{"compound": "ZrPd3/O-terminated diamond(001) Schottky junction", "method": "r²SCAN", "interface energy [J/m²]": -1.99}
{"compound": "ScCu2Ga/InAlP2(001) Schottky junction", "method": "r²SCAN", "interface energy [J/m²]": 0.03}
{"compound": "Cu/ZnO(10-10) Schottky junction", "method": "r²SCAN", "interface energy [J/m²]": 1.59}
{"compound": "Y3Si5/Si(111) Schottky junction, with interfacial Sb", "method": "r²SCAN", "interface energy [J/m²]": 0.41}
{"compound": "TiSb/diamond(110) Schottky junction", "method": "r²SCAN", "interface energy [J/m²]": 3.11}
{"compound": "VB/InGaAs2(001) Schottky junction", "method": "r²SCAN", "interface energy [J/m²]": 2.04}
{"compound": "TiAl/Ge(110) Schottky junction", "method": "r²SCAN", "interface energy [J/m²]": 0.42}
{"compound": "TiNi/SiGe(001) Schottky junction", "method": "r²SCAN", "interface energy [J/m²]": -0.27}